Calculated properties

## layered hexagonal phase of AlN with hafnium on 18.8% of the cation sites and a compensating cation-vacancy concentration of 6.25% of those sites, constrained to stay flat, zero stress, one Al₃₆Hf₉N₄₈ special quasirandom structure (SQS)
r2SCAN+rVV10 results
remark: not checked against measurements
lattice constant a: 3.377 Å
lattice constant c: 4.277 Å

## 180° domain wall on (010) in polar orthorhombic (Pca21) Hf₀.₉₆₄La₀.₀₁₈Ta₀.₀₁₈O₂, tetragonal pattern in antiphase across the wall, in-register polar layers, local Pbca (space group 61) arrangement, 168-site random-alloy model, one configuration only
r2SCAN+rVV10 results
lattice constant a (of a single domain): 5.238 Å
lattice constant b (of a single domain): 5.031 Å
lattice constant c (of a single domain): 5.053 Å